DFT results

At the DFT (r2SCAN) level, Bi2ScS4Cl (C2/m) shows a crystallographic density D_x of 5.471 g/cc, a ⟨d_NN⟩ of 2.677 angstrom, an a-axis lattice constant of 12.48 angstrom, a lattice parameter b of 3.859 angstrom, a lattice parameter c of 8.861 angstrom and a conventional unit cell angle β of 117.0 deg. According to DFT (r2SCAN), In2CN2O2 (No. 194) has a crystallographic density D_x of 5.707 g/cc, a ⟨d_NN⟩ of 1.735 angstrom, an a-axis lattice constant of 3.500 angstrom, a lattice parameter c of 16.55 angstrom and an average nearest-neighbor distance at the 7-coordinate In site of 2.302 angstrom. According to DFT (PBEsol), Al5Sc3 (Cmmm) has a crystallographic density D_x of 3.091 g/cc, a ⟨d_NN⟩ of 2.899 angstrom, an a-axis lattice constant of 8.317 angstrom, a lattice parameter b of 8.342 angstrom, a lattice parameter c of 4.177 angstrom and an average distance from the Al site to its first coordination shell of 3.067 angstrom. At the DFT (r2SCAN) level, ScSb (No. 194) (wurtzite-type initial configuration) shows a crystallographic density D_x of 4.410 g/cc, a ⟨d_NN⟩ of 2.887 angstrom, an a-axis lattice constant of 5.001 angstrom, a lattice parameter c of 5.796 angstrom and a minimum Sc–neighbor distance d_min of 2.887 angstrom. At the r²SCAN+D3(BJ) level, C8H6O2 (No. 14) shows a crystallographic density D_x of 1.407 g/cc, a ⟨d_NN⟩ of 1.149 angstrom, an a-axis lattice constant of 7.458 angstrom, a lattice parameter b of 5.168 angstrom, a lattice parameter c of 9.100 angstrom and a conventional unit cell angle β of 115.5 deg. According to DFT (r2SCAN), CsLaSi2O6 (No. 123) has a crystallographic density D_x of 6.490 g/cc, a ⟨d_NN⟩ of 2.029 angstrom, an a-axis lattice constant of 3.834 angstrom, a lattice parameter c of 7.380 angstrom and an average nearest-neighbor distance at the 6-coordinate Si site of 1.901 angstrom. At the DFT (r2SCAN) level, NiAg3InBi (No. 156) shows a crystallographic density D_x of 10.06 g/cc, a ⟨d_NN⟩ of 2.774 angstrom, an a-axis lattice constant of 4.550 angstrom, a lattice parameter c of 6.497 angstrom and an average nearest-neighbor distance at the 10-coordinate Ag site of 2.962 angstrom. At the r²SCAN+rVV10 level, ZrTiSnS6 (No. 156) shows a crystallographic density D_x of 3.821 g/cc, a ⟨d_NN⟩ of 2.522 angstrom, an a-axis lattice constant of 3.592 angstrom, a lattice parameter c of 17.51 angstrom and an average nearest-neighbor distance at the 6-coordinate Zr site of 2.548 angstrom.